Simulation summary

At the DFT (PBEsol) level, Cu1 Ti2 [Fd$\bar{3}$m, cubic] shows a net spin moment of 0.16 μB per atom.
At the PBEsol+DMFT level, Co3 Ni1 [P6$_3$/mmc, hexagonal] shows a largest lasting magnetic moment of any d shell in the paramagnetic regime of 0.850 Bohr magnetons, a largest equal-time local magnetic moment of any d shell of 1.624 Bohr magnetons and a quasiparticle mass enhancement 1/Z of 2.340.
At the DFT (r2SCAN) level, Co1 Pt2 Zn1 [P4mm, tetragonal] shows a theoretical energy gap of 0.00 eV.
At the DFT (r2SCAN) level, BaSnSb2O8 [C2/m] shows an average distance from the Ba site to its 6 nearest neighbors of 2.791 Å.
At the DFT (r2SCAN) level, Ca1 Ga1 Ir1 O6 Sr1 [Cm, monoclinic] (+1% strain applied along the [001] axis) shows a net spin moment of 0.20 μB per atom.
At the MACE-MPA-0 (machine-learned potential) level, TaMoCo2 [P21/m] (remark: without LO-TO splitting) shows a highest Γ-point phonon frequency of 210 1/cm.
At the PET-OMAD-S (machine-learned potential) level, Be1 S5 Se1 Zn5 [P3m1, trigonal] shows an elastic constant C$_{44}$ of 30.21 GPa, a ν$_{VRH}$ of 0.300, an aggregate compressional wave velocity V$_P$ of 5.401 km s⁻¹, a transverse elastic wave velocity in the polycrystal of 2.887 km s⁻¹ and a θ$_D$ from the mean sound velocity of 360.4 K.
According to HSE06+D3(BJ), nitrogen dioxide [P2$_1$/c, monoclinic] has a theoretical smallest direct gap of 4.228 eV.